[DFT-LDA] a bilayer of α-In2Se3 (fourfold side up) on α-In2Se3 (fourfold side down) midway between AbBcA BaCcB and AbBcA CbAaC stacking, sites lettered from the bottom, anions in capitals, in an applied vertical field D/ε0, positive upward, atoms held fixed (remark: not checked against measurements): energy relative to AbBcA BaCcB stacking at -2 V/nm = 24.32 meV per unit cell, energy relative to AbBcA BaCcB stacking at -1 V/nm = 24.73 meV per unit cell, energy relative to AbBcA BaCcB stacking at -0.4 V/nm = 24.94 meV per unit cell, energy relative to AbBcA BaCcB stacking at 0 V/nm = 25.07 meV per unit cell, energy relative to AbBcA BaCcB stacking at 0.4 V/nm = 25.19 meV per unit cell, energy relative to AbBcA BaCcB stacking at 1 V/nm = 25.35 meV per unit cell